| Formula | Space group | System | Theory | Result |
|---|---|---|---|---|
| rutile-type iridium oxide | - | (100) surface, 6.7 Å thick | PBE | average DOS within approximately ±0.2 eV of the Fermi level 0.778 states/eV per atom |
| triclinic MoO8V2W | P1 | - | r2SCAN | average distance from Mo to its 6 nearest neighbors 1.995 Å |
| ZrO2 | P42/nmc | (100) surface, 5.4 Å film | HSE06@PBE | ionisation energy 6.12 eV |
| orthorhombic CoCuPt2 | Pmmm | (110) surface, 8.6 Å thick | PBEsol | average DOS within approximately ±0.2 eV of the Fermi level 1.028 states/eV per atom; largest local magnetic moment (spin contribution) 2.017 μB |